A suspended (111)-oriented film, 1 nm in thickness, of Co (space group Fm-3m) (5 monolayers, 300 K, transport along [1-21]) was studied in r2SCAN on rescaled PBEsol geometries (remark: not checked against measurements; a lower magnetic state may have been missed), where its width-normalized ballistic conductance equals 14.6 G₀/nm, its specific ballistic conductance G_b/A equals 1.12 ×10¹⁵ S/m², its ballistic conductance per unit area relative to bulk equals 0.879, its σ/σ_bulk (same constant τ) equals 0.872 and its G↑/(G↑ + G↓) in the ballistic limit (↑ = majority spin) equals 49 %.